Computed values

orthorhombic Y$_{2}$HfTi$_{3}$Ir$_{4}$ (space group C222), -0.8% uniaxial strain parallel to [100] / HSE06 / average DOS within approximately ±0.2 eV of the Fermi level: 0.747 states/eV per atom / E$_{strained}$ − E$_{unstrained}$: 0.664 meV per atom / σ (uniaxial, tension positive): -1.235 GPa
hexagonal Ti$_{4}$GaSn (space group P$\bar{6}$m2), (11$\bar{2}$0) in-plane biaxial strain of -4.5% / r2SCAN / lattice parameter a: 4.503 angstrom / lattice parameter c: 5.302 angstrom / mass density: 6.540 g/cm³ / mean nearest-neighbour distance: 2.604 angstrom / d$_{min}$(Ga–first shell): 2.593 angstrom / distance from Ga to its farthest first-shell neighbor: 3.011 angstrom
hexagonal Mo$_{3}$Rh (space group P6$_{3}$/mmc), lattice fixed to that of Ru$_{3}$Rh / HSE06 / average DOS within approximately ±0.2 eV of the Fermi level: 0.964 states/eV per atom
orthorhombic MgIrZn (space group Imma) / r2SCAN / formation energy from the elements: -0.38 eV/atom
tetragonal ZrSnTe (space group P4/nmm) / PBEsol (remark: doubtful) / average DOS within approximately ±0.2 eV of the Fermi level: 0.212 states/eV per atom
triclinic TaN$_{2}$F$_{4}$ (space group P$\bar{1}$), lattice fixed to that of VN$_{2}$F$_{4}$ / rVV10 / mean nearest-neighbour distance: 1.730 angstrom / mean distance between the tantalum site and the 6 closest atoms: 2.041 angstrom
InSnSb (space group F-43m), on the lattice of InSnBi / MS2 / average DOS within approximately ±0.2 eV of the Fermi level: 0.451 states/eV per atom / mean carrier speed at the Fermi energy: 6.772 10⁵ m/s
Cs2InBiI6 (space group No. 148) / PBEsol (remark: without LO-TO splitting) / maximum zone-center phonon frequency (no LO-TO splitting): 111 1/cm